At the r²SCAN+rVV10 level, monoclinic (P21/c) HfO2 with Y on 12.5% of the cation sites and compensating vacancies on 3.12% of the O sites (clamped to the polar phase's (001) plane at -2% biaxial strain, in its own lowest orientation, one quasi-random Hf28Y4O62 cell) shows a mean net Bader charge of Y of 2.23 e, a mean net Bader charge of Hf of 2.71 e and a mean net Bader charge of O of -1.37 e.

According to LAK on r²SCAN geometries, an In atom (bonded to 6 O; 3.73 Å from the defect) at an O vacancy holding one H (charge -1; as H on metal; the missing O was bonded to 3 In and 1 Ga; nearest metals In at 2.0 Å, Ga at 2.1 Å, In at 2.2 Å, In at 2.2 Å and Zn at 3.3 Å) in amorphous 3:1:2 indium-gallium-zinc oxide (remark: such values missed their lab check, which had only other elements; a learned potential made the glass; it may ionize in a larger cell; metals trap two of the electrons, and in HSE06 such forms are almost never as stable as charge +1) has a ¹¹⁵In NQCC (C_Q) of -406 MHz.

According to PBEsol on rescaled r²SCAN geometries, a freestanding 0.63 nm thick membrane with (110) surface orientation, made of cubic platinum dialuminide in Fm-3m, no. 225 (3-layer slab) has an electronic density of states at the Fermi energy, N(E_F) of 0.530 states/(eV atom).

At the harmonic transition-state theory on RPBE//rev-vdW-DF2 level, H elimination from adsorbed SiH3N(CH3)2 to adsorbed SiH2N(CH3)2 on Si-terminated PtSi(011) (lattice axes b < a < c) carrying 17.7 Pt/nm² (A = 1.58 nm²) (remark: an adsorbed state may be short-lived; it may split as it lands; the saddle has no imaginary mode on a rigid slab; may be too fast, as any rise to the separated fragments isn't counted) shows a log10 k_f(200 °C) in s⁻¹ of 12.2, a log10 k_f(300 °C) in s⁻¹ of 12.2 and a log10 k_f(400 °C) in s⁻¹ of 12.2.

According to r2SCAN, a Zn atom (bonded to 5 O; 3.54 Å from the defect) at interstitial H (charge -1; as H on metal; nearest metals Zn at 1.7 Å, In at 1.9 Å, Zn at 2.2 Å, Zn at 3.3 Å and Zn at 3.3 Å) in amorphous 5:1:6 indium-gallium-zinc oxide (remark: such values missed their lab check; a learned potential made the glass; usually not the lowest form at this charge) has a ⁶⁷Zn quadrupolar coupling constant C_Q of -9.0 MHz and a quadrupolar asymmetry parameter η_Q of 0.83.

At the ωB97M-V//ωB97X-D3(BJ) level, the gas-phase oxidative addition Rh(EtCp)(CO) + CH3OH → RhH(CH3O)(EtCp)(CO) (remark: this method missed its lab check on transition metals' reaction enthalpies) shows a Δ_rH(298 K) of -56.9 kJ mol⁻¹, a reaction Gibbs free energy (T = 100 °C, p = 1 bar) of 10.0 kJ mol⁻¹, a reaction Gibbs free energy (T = 200 °C, p = 1 bar) of 28.5 kJ mol⁻¹, a reaction Gibbs free energy (T = 300 °C, p = 1 bar) of 47.0 kJ mol⁻¹ and a reaction Gibbs free energy (T = 400 °C, p = 1 bar) of 65.4 kJ mol⁻¹.

At the HSE06 on r²SCAN geometries level, an H atom (neighbours Zn at 1.87 Å (which has 4 O), In at 1.88 Å (5 O), Zn at 2.08 Å (4 O), Zn at 2.17 Å (4 O); nearest O at 2.35 and 2.40 Å) at interstitial H (charge -1; as H on metal; nearest metals Zn at 1.9 Å, In at 1.9 Å, Zn at 2.1 Å, Zn at 2.2 Å and In at 3.4 Å) in amorphous 2:1:3 indium-gallium-zinc oxide (remark: such values missed their lab check, which had only other elements; a learned potential made the glass; usually not the lowest form at this charge; includes a lasting rearrangement of the glass) shows a quadrupolar coupling C_Q(²H) of -0.027 MHz and a quadrupolar asymmetry parameter η_Q of 0.66.

At the RPBE level, TaAl3 in I4/mmm (D022 structure, in hydrostatic tension) (remark: not checked against measurements) shows an ideal hydrostatic tensile strength (first maximum of the true stress) of 21.4 GPa and an average engineering linear strain at the stress maximum of 16 %.

At the DD-PBE0 on HSE06 geometries level, a lithium–lithium defect pair (LiZn–LiZn) in wurtzite zinc monoxide in P63mc, no. 186 (charge -1, spin 1/2, about C1 symmetry, nucleus: Zn with 4 O at 1.95 to 1.98 Å, 1.98 Å from the atom with the most spin) (remark: the isotropic part lacks core polarization) shows an isotropic hyperfine coupling constant of ⁶⁷Zn of -20.0 MHz and an axial component (A∥ − A_iso)/2 of the ⁶⁷Zn hyperfine tensor of -2.05 MHz.

According to r2SCAN, the recoil ejection of Ti from the surface of initially bare TiN(100), then modified (N replaced by 2 O: 5.6 per nm²) (kick along the outward normal to the Ti atom, which has 1 Ti-N and 4 Ti-O bonds to the surface and is outermost, 0.71 nm² cell at 0 K) (remark: not checked against measurements; the free atom's calculated spin isn't the real one's) has a vertical dissociation energy for removing a neutral titanium atom at fixed geometry of 15.33 eV.

At the r²SCAN+rVV10//rev-vdW-DF2 level, the elementary step HCOOH* → HCOO* + H* on the Ru(10-15) surface precovered by 1.2 chd nm⁻² (1.69 nm² cell, chd: 1,3-cyclohexadiene) (remark: the same calculation in rev-vdW-DF2 missed its lab check on clean surfaces' barriers; the clean surface's cell may differ in width) shows a change in apparent activation energy relative to the clean surface, both measured from the gas phase of 0.06 eV.

According to DD-PBE0 on HSE06 geometries, an aluminum–germanium defect pair (AlZr–GeZr) in monoclinic zirconium oxide in P21/c, no. 14 (charge 0, spin 1/2, about C1 symmetry, nucleus: Ge with 4 O at 1.80 to 1.83 Å, part of the defect, 2.7 Å from the atom with the most spin) (remark: a lower, rearranged state exists) has an e²qQ/h of ⁷³Ge of -45.4 MHz and a Voronoi atomic spin population ρ of -0.006 electrons.